Simulation summary

Calculations on scission of surface-bound CH3NCH into surface-bound CH3N and CH on the Al termination of θ-CuAl2(001) with harmonic transition-state theory on optB88-vdW//rev-vdW-DF2 (remark: the same calculation in rev-vdW-DF2 missed its lab check on barriers) yield a log10 k_fwd (s⁻¹) at 200 °C of 2.9, a log10 k_fwd (s⁻¹) at 300 °C of 4.7, a log10 k_fwd (s⁻¹) at 400 °C of 6.0 and a log10 of the reverse rate constant in s⁻¹ at 300 °C, per site at unit coverages of -6.7.
Calculations on the reaction O-H* + Mo(NtBu)2(NMe2)2 → O-Mo(NtBu)(NHtBu)(NMe2)2* (Mo(NtBu)2(NMe2)2 = bis(tert-butylimido)bis(dimethylamido)molybdenum) on OH-terminated amorphous Al2O3 (7.2 OH nm⁻²) (simulation cell cross-section 2.22 nm²) with HSE06-D3(BJ)//r2SCAN+rVV10 (remark: r2SCAN+rVV10 missed its lab check on barriers; a lower path may exist; a proton moves first, over the path's highest saddle; one patch of a glass that a learned potential made; the slab has a lower form) yield a transition-state energy (relative to the separated reactants, after a proton's move) of -1.70 eV and a transition-state energy of a proton's move on adsorption (relative to the separated reactants) of -1.50 eV.
With PBEsol, we obtain for Zn at the Ge position (Zn_Ge) in zincblende Ge0.5Si0.5 (ordered structure, -2 charge state) a zinc–silicon distance for the 4 closest silicon neighbors of 2.32 Å and a Zn–Si bond-stretching stiffness for each of the 4 Si atoms closest to Zn of 6.6 eV/Å².
With r²SCAN, we obtain for F at the O position paired with Al at the Zr position (F_O–Al_Zr) in m-ZrO2 (charge 0, on the O site with 3 Zr at 2.05 to 2.16 Å, atom: F with 2 Zr at 2.20 to 2.27 Å, 1 Al at 2.36 Å and 5 O at 2.61 to 2.80 Å, part of the defect) a ground-state partial charge on fluorine from Bader analysis of -0.82 e.
Calculations on an O(Hf)2 dangling-bond defect near the a-HfO2/ML-WS2 interface (1.1 Å into the amorphous HfO2 from interface 2, total charge 0, reaction: O-H + H′2 → O-H′ + HH′) with r2SCAN+rVV10 (remark: one path at one site in one model; only H's modes are counted; not checked against measurements) yield a forward-barrier shift from zero-point motion with hydrogen of -0.112 eV, a forward-barrier shift from zero-point motion with deuterium of -0.079 eV, a ZPVE correction to the reverse reaction barrier with H of -0.111 eV, a ΔE_ZPE,rev (D) of -0.079 eV, a ZPE(final state) − ZPE(initial state), H isotope of 0.000 eV and a ZPE correction to the reaction energy (D) of 0.000 eV.
With CCSD(T)//ωB97X-D3(BJ), we obtain for the gas-phase ion-pair formation e⁻ + PO(OH)2 → P(OH)2⁺ + O⁻ + e⁻ (remark: not checked against measurements) a thermodynamic threshold (T = 0 K) of 11.11 eV.
With rev-vdW-DF2//r2SCAN+rVV10, we obtain for the reaction C6H9* + H2 → hexyne + H* at a full inhibitor layer of 3-hexyne (bound by hexyne → C6H9* + ½ H2; 3.2 per nm²) on bare Ru(0001) slab (simulation cell cross-section 1.57 nm²) (remark: r2SCAN+rVV10 missed its lab check on layers' densities and losses; a barrierless path may exist; a higher saddle may lie on the way) a ΔE‡ relative to the separated reactants of -0.33 eV and a largest barrier from any local minimum along the path of 0.44 eV.
With r2SCAN+rVV10, we obtain for single Ta atom on free-standing monolayer 1H-WS2 with a V_WS3 vacancy complex (one W and three neighbouring S, cut from the upper face) (adsorbed from above, 77-atom sheet supercell) an absolute HOMO level on the vacuum scale, atom side of -5.42 eV and a bottom empty electronic level, measured from the vacuum level on the side where the atom sits of -5.09 eV.
Calculations on Cl(ads) on bare Cu(110), atomic adsorption (0.93/nm² coverage) with r2SCAN+rVV10 (remark: this method missed its lab check) yield an E_ads (negative for stable adsorption) of -3.88 eV and an E_ads (vs. ½ Cl2) of -2.57 eV.
With r²SCAN, we obtain for Rh in an interstitial position (Rh_i) in m-HfO2 (net charge +3 e) (remark: such values missed their lab check) an oxygen 1s initial-state chemical shift in binding energy, referenced to the perfect lattice and averaged over the 2 atoms in the lower-valued of 2 distinct sets lying 2.0 Å from the centre of the defect of 1.46 eV, an average initial-state O 1s core-level shift (CLS, binding-energy scale) from pristine bulk for 2 atoms in the shell 2.0 Å from the defect center, higher in value of the shell's 2 environments of 1.64 eV, an initial-state O 1s core-level shift (CLS) in binding energy vs. pristine bulk, mean over 2 atoms 2.2 Å from the defect centre of 1.30 eV, an initial-state O 1s core-level shift (CLS) in binding energy vs. pristine bulk, mean over 2 atoms 3.1 Å from the defect centre of 0.47 eV, an initial-state ΔBE(O 1s) vs. defect-free crystal (single atom at r = 3.4 Å from defect center) of 0.47 eV and an initial-state O 1s core-level shift (CLS) in binding energy vs. pristine bulk, mean over 2 atoms 4.1 Å from the defect centre of 0.86 eV.
With RPBE-D3//r2SCAN+rVV10, we obtain for EtOH adsorbed on Si(100)-(2×1), with one F on each dimer atom (0.85 intact molecules per nm²) (remark: not checked against measurements) an E_ads (negative for stable adsorption) of -0.45 eV.
With harmonic transition-state theory on rev-vdW-DF2, we obtain for the dissociation of adsorbed CH3N into adsorbed CH2N and H on Mo(111) (remark: this method missed its lab check on barriers) a log10 k_fwd (s⁻¹) at 200 °C of 8.7, a log10 k_fwd (s⁻¹) at 300 °C of 9.3, a log10 k_fwd (s⁻¹) at 400 °C of 9.8 and a log10 of the reverse rate constant in s⁻¹ at 300 °C, per site at unit coverages of 6.7.
With PBEsol, we obtain for Ni migration by the interstitial mechanism in beta-Ga2O3 (C2/m) (path: the lowest for long-range travel along one line, charge +1) (remark: a rival form or path lies close; not checked against measurements) a volume of migration, defined as +∂Em/∂p of -0.5 Å³.
Calculations on Tc on Ga's site in InGaZnO4 (P2/m) (Ga and Zn ordered in rows, charge +2, spin 1, about Cs symmetry, nucleus: O with 1 Tc at 1.83 Å, 1 Ga at 2.01 Å and 1 Zn at 2.11 Å, 1.83 Å from the atom with the most spin, mean of 2 alike) with r2SCAN on HSE06 geometries yield an oxygen-17 quadrupole coupling constant (QCC) of 5.99 MHz and a spin density integrated over the atom's Voronoi cell of 0.105 electrons.
With rev-vdW-DF2, we obtain for the B2(a) → 2 B(a) step on a NiSi2(111) slab with Si termination (remark: not checked against measurements) a reaction energy relative to isolated adsorbed species, without coadsorbate interactions of 1.11 eV.
Calculations on the removal of one surface atom as GeBr2(g) on Br-covered Ge(100) at 3.1 Br atoms/nm², starting from the clean p(2×2) buckled-dimer surface (1.28 nm^2 surface supercell) with HSE06//r2SCAN+rVV10 (remark: not checked against measurements; an upper bound) yield a removal energy of the most easily removed site found, with surface species providing any ligands of 3.34 eV.
With rev-vdW-DF2, we obtain for Ir(Me-amd) adsorbed on Ir(111) (Me-amd: N,N'-dimethylacetamidinate) (remark: this method missed its lab check) an energy of formation from Ir(s), CH4(g), NH3(g) and H2(g) of 4.24 eV.
With rev-vdW-DF2, we obtain for the reaction RhCp(CO)2(g) + 5/2 N2H4(g) → Rh(s) + 5 HCN(g) + 2 CO(g) + 5 H2(g) (remark: this method missed its lab check, putting depositions too far uphill) an electronic energy change of the reaction, ΔE of 6.66 eV, a ΔrG at 200 °C, pi = 1 bar for every gas of -0.56 eV, a ΔrG at 300 °C, pi = 1 bar for every gas of -1.75 eV and a ΔrG at 400 °C, pi = 1 bar for every gas of -2.95 eV.
With ωB97X-D3(BJ), we obtain for gaseous ZrCl4(thf)⁻ (doublet, anion of: tetrachloro(tetrahydrofuran)zirconium) a shortest central atom–ligand distance d(Zr–Cl) of 2.453 Å, a longest center-to-ligand Zr–Cl distance of 2.472 Å, a distance between Zr and O of 2.363 Å, a narrowest Cl–Zr–Cl angle of 94 °, a maximum bond angle θ(Cl-Zr-Cl) of 128 ° and a min ∠Cl-Zr-O of 79 °.
With LAK, we obtain for NiSc3C4 (Immm) (r2SCAN-optimized geometry with lattice parameters a < b < c) a Fermi velocity averaged over the Fermi surface of 4.24 ×10⁵ m/s.
With r²SCAN, we obtain for an α-In2Se3-type monolayer of Ga2Se3 (at +4% biaxial strain, uniform polarization reversal at fixed lattice) (remark: not checked against measurements; rough) a barrier out of a deeper well on the path of 77 meV per 5-atom cell.
With rev-vdW-DF2, we obtain for the band of the O-H stretch of hydrogen-bonded OH bonded to Mo (one mode per cell) at the reacting site after the step O-MoCl4* + H2O → O-MoCl3(OH)* + HCl (earlier: MoCl5 binds at O-H and loses Cl as HCl) on Q³ α-cristobalite SiO2(101) surface (4.9 SiOH nm⁻²) (supercell cross-section 1.6 nm²) (remark: the product may have lower forms) an avg. bond length (stretching bonds) of 1.013 Å.
With PBE0-D3(BJ), we obtain for the gas-phase reaction Ir(MeCp)(chd) → IrH(chd) + cyclo[C(CH2)CHCHCHCH] (chd: 1,3-cyclohexadiene) (remark: not checked against measurements) a reaction enthalpy at 298 K of 379.8 kJ/mol and a reaction entropy change, ΔSr, at 298 K and 1 bar of 189 J/(mol K).
Calculations on F diffusion into the Si-terminated (112) surface of tetragonal MoSi2 (θ_F = 4.8 nm⁻² (4 atoms/cell), least-bound adatom, IS: lowest on-surface minimum, FS: lowest subsurface minimum at depth ≤ 2.15 Å, rest of the adlayer still adsorbed) with rev-vdW-DF2 (remark: not checked against measurements; the saddle leads to a state with a displaced host atom) yield a frequency prefactor evaluated at 300 °C of 3.7e+12 s⁻¹.